{"compound": "Bi2 S3 Sb2 Se3", "system": "Si_Sb (6-fold site) in a sheet, 1 in 12", "method": "MACE-MPA-0 (machine-learned potential)", "energy of substitution [eV]": -0.80}
{"compound": "Ag2 K1 P1 Se4", "space_group": "No. 121", "system": "Sb_P, 1 in 4", "method": "r²SCAN+D3(BJ)", "computed largest Eg near the Fermi energy [eV]": 0.485, "computed HOMO-LUMO energy gap ΔEHL [eV]": 0.485}
{"compound": "Ba1 Pt2 Sb2", "space_group": "No. 12", "system": "Va_Sb^0 (4-fold site), 40-atom cell", "method": "r²SCAN+SOC", "mean density of states in a window of roughly ±0.4 eV centred on EF [states/eV per atom]": 0.464}
{"compound": "Co1 Mn1", "space_group": "No. 221", "method": "BLYP", "mean density of states in a window of roughly ±0.4 eV centred on EF [states/eV per atom]": 0.853, "spin polarisation of the electronic states near the Fermi level [%]": 74.18, "maximum spin magnetic moment on a single atom [μ_B]": 2.858}
{"compound": "Sr2GeO4 (strontium orthogermanate)", "space_group": "No. 14", "method": "HSE", "computed Eg [eV]": 5.50}
{"compound": "In2 Sc2 Se3 Te1", "space_group": "No. 160", "method": "MACE-MPA-0 (machine-learned potential)", "C44 [GPa]": 11.85, "largest normal-mode wavenumber at the simulation cell's Brillouin-zone center [cm^-1]": 243.5, "alloy formation enthalpy from the R3m parent compounds ScInTe2 and ScInSe2 [meV/atom]": 4.382, "ν_VRH": 0.264, "polycrystalline longitudinal sound velocity [km s⁻¹]": 3.195, "transverse acoustic velocity vT in polycrystalline form [km s⁻¹]": 1.808}
{"compound": "I5 K1 Sn2", "space_group": "No. 69", "system": "Al_Sn, 1 in 8", "method": "AM05", "remark": "doubtful: it includes the strain energy of another functional's geometry", "energy of substitution [eV]": 0.96}
{"compound": "HfTa2Se6", "space_group": "C2/m", "system": "sheet, 1 layer", "method": "r²SCAN+D3(BJ)", "mean nearest-neighbour distance [Å]": 2.606, "height difference Δz between the highest and lowest atoms [Å]": 3.277, "unit-cell edge length a [Å]": 3.570, "b-axis lattice constant [Å]": 18.63}
{"compound": "Au1 Co2 Zr3", "space_group": "No. 123", "system": "Va_Zr^0 (13-fold site), 24-atom cell, from the pure elements", "method": "r²SCAN", "remark": "doubtful: it includes the strain energy of another functional's geometry", "E_f [eV]": 2.15}
{"compound": "Sn2 Ti1 V5", "space_group": "No. 115", "system": "Ge_Sn, 1 in 8", "method": "PET-MAD-S 1.6 (machine-learned potential)", "energy of substitution [eV]": -1.00}
{"compound": "CrSeBr (chromium selenide bromide)", "space_group": "No. 59", "method": "HSE", "magnetization M [μB/atom]": 1.00}
{"compound": "Sr4Mg3Al", "space_group": "P4/mmm", "system": "(110) surface, 14.3 Å film", "method": "SevenNet-0 (machine-learned potential)", "E_surf [J/m^2]": 0.22}
{"compound": "Cs7RbAs2I2", "space_group": "Pm", "method": "r²SCAN", "formation enthalpy [eV atom⁻¹]": -0.89}
{"compound": "Hf4NiAl", "space_group": "P4/mcc", "method": "r²SCAN+rVV10", "remark": "doubtful: it includes the strain energy of another functional's geometry", "formation enthalpy [eV atom⁻¹]": -0.30}
{"compound": "Tl2ZnF4", "space_group": "I4/mmm", "system": "(001) surface, 6.9 Å film", "method": "GGA-PBEsol", "EA [eV]": 2.16}
{"compound": "B2 O6 Pb1 Ra1", "space_group": "No. 148", "method": "r²SCAN", "unit-cell edge length a [Å]": 5.151, "unit cell dimension c [Å]": 18.60}
{"compound": "Sr3Ga2GeSi", "space_group": "C2", "method": "GGA-PBEsol", "mean density of states in a window of roughly ±0.4 eV centred on EF [states/eV per atom]": 0.330}
{"compound": "Al2SSe2", "space_group": "I41md", "system": "Sb substituting for S, 1 in 6", "method": "r²SCAN+rVV10", "energy of substitution [eV]": 2.69}
{"compound": "Mg2 N1 Sc6", "space_group": "No. 225", "method": "r²SCAN", "formation enthalpy [eV atom⁻¹]": -0.50}
{"compound": "A15 W3Si", "space_group": "Pm-3n", "system": "Zn substituting for Si, 1 in 8", "method": "HSE", "mean density of states in a window of roughly ±0.4 eV centred on EF [states/eV per atom]": 0.351}
{"compound": "C2 N1 Y6", "space_group": "No. 12", "system": "C_N^0, 36-atom cell", "method": "r²SCAN+SOC", "mean density of states in a window of roughly ±0.4 eV centred on EF [states/eV per atom]": 0.691}
{"compound": "Cr2TeO6", "space_group": "P42/mnm", "system": "(001) surface, 18.3 Å film", "method": "r²SCAN", "magnetization M [μB/atom]": 0.56}
{"compound": "Au1 In2 Ni1", "space_group": "No. 164", "system": "(10-10) facet, 14.4 Å film", "method": "r²SCAN", "computed Eg [eV]": 0.00}
{"compound": "K1 S2 Sc1", "space_group": "No. 166", "system": "(11-20) facet, 9.5 Å film", "method": "HSE", "mean nearest-neighbour distance [Å]": 2.666, "vertical distance between the film's topmost and bottommost nuclei [Å]": 8.472, "shortest interatomic distance [Å]": 2.435}